DFT results

Calculations on monoclinic SrSb2 (strontium antimonide) (space group P2_1/m) with r2SCAN+rVV10 yield a states at the Fermi level per eV per atom of its element (Sr 4d) of 0.017, a states at the Fermi level per eV per atom of its element (Sb 5s) of 0.004 and a states at the Fermi level per eV per atom of its element (Sb 5p) of 0.032.